KAuI₂ (P4/mbm) by GGA-PBEsol → density 5.26 g/cm³
LiInGeTe4 (Pc) by r²SCAN+rVV10 → magnetic moment 0.00 μB per atom
NiFeP₂S₂ (P2₁/c) by r²SCAN → density 4.99 g/cm³, energy above competing phases 89 meV/atom, cohesive energy 4.05 eV/atom
L10 TiGa by GGA-PBEsol → magnetic moment 0.00 μB per atom
TaO (Pm3̄m) by GGA-PBEsol → rise of pressure for each kelvin at fixed volume and 300 K by PBEsol 4.26 MPa/K, absolute value of the mean linear thermal expansion at 300 K by PBEsol 5.1 10⁻⁶/K
AlPO₄ (C222₁) by r²SCAN+rVV10 → lowest optical vibration at Γ 64 cm⁻¹, highest vibration at Γ, with the longitudinal shift 1253 cm⁻¹
Cd₂ZnTeO₆ (P2₁/c) by r²SCAN → volume 11.6 Å³ per atom
O3-LiCoO₂ by derived from r²SCAN+U and from harmonic phonons (PBEsol) → harmonic heat capacity per volume at 298 K by PBEsol 3.75 MJ/(m³·K)
Sr₂PmAlO₅ (P4mm) by PBEsol, at 300 K with vibrations → volume at 300 K with vibrations by PBEsol 13.48 Å³ per atom
cubic KCaF₃ by r²SCAN → electronic permittivity 1.99
PtAlO₂ (R3̄m) by phonons alone in r²SCAN, at 300 K → mean free path of electrons at 300 K in r2SCAN 44.8 nm
Ba₂Be₃N₃Cl (P321) by r²SCAN+rVV10 → volume 19.2 Å³ per atom
PbP (P3̄m1) by LDA → volume 27.3 Å³ per atom
Pt₂PbSb (P6̄m2) by r²SCAN, from the optical spectrum → plasma energy of the free electrons 6.30 eV
HfZrAsI₂ (P3m1), wavelength: 633, thickness: 10 by r²SCAN → least plasma energy over polarisations 0.57 eV, reflectance at 633 nm 25 %, plasmonic quality −ε1/ε2 at 633 nm 0.00, lightness L* 59, redness a* -5, yellowness b* -1
Ba₃B₂Se₆ (C2/c) by r²SCAN+rVV10 → formation energy -1.40 eV per atom
Ba₂RhH₄ (I4/mmm) by r²SCAN → volume 17.9 Å³ per atom
Ag₂PbBr₄ (Cmmm) by r²SCAN (remark: without LO-TO splitting) → highest zone-center phonon 132 cm⁻¹
KNaTi₂O₅ (Cm) by HSE → computed band gap 5.11 eV
MgAs2O6 (P-31m), temperature: 300 by Boltzmann equation in PET-MAD, on a structure that the potential relaxed and DFT didn't → mean lattice thermal conductivity at 300 K by the Boltzmann equation in a learned potential 18.45 W/(m K), lattice thermal conductivity in its best direction at 300 K by the Boltzmann equation in a learned potential 23.19 W/(m K), lattice thermal conductivity in its worst direction at 300 K by the Boltzmann equation in a learned potential 8.96 W/(m K), ratio of the best direction's lattice thermal conductivity to the worst's at 300 K by the Boltzmann equation in a learned potential 2.59, mean lattice thermal conductivity with one isotope of each element at 300 K by the Boltzmann equation in a learned potential 18.64 W/(m K), mean width of the phonons, as a share of their frequency, at 300 K by the Boltzmann equation in a learned potential 0.9 %
GaSbO₄ (I4₁md) by r²SCAN → volume 10.8 Å³ per atom
ScTeI (Pmmn) by r²SCAN+D4 → volume 34.2 Å³ per atom
LaIn₂I₅ (P2₁/m) by r²SCAN+rVV10 → formation energy -1.11 eV per atom
NaBe₄P₃ (P4/mmm), element: Na by a learned potential, harmonic, on a structure that the potential relaxed and DFT didn't → lowest optical phonon at Γ (negative if imaginary) by a learned potential 70 cm⁻¹, highest phonon at Γ without the LO shift by a learned potential 639 cm⁻¹, lowest phonon among the waves that double the cell (negative if imaginary) by a learned potential -25 cm⁻¹, most imaginary phonon (negative, or 0 if there is none) by a learned potential -25 cm⁻¹, top of the phonon spectrum by a learned potential 683 cm⁻¹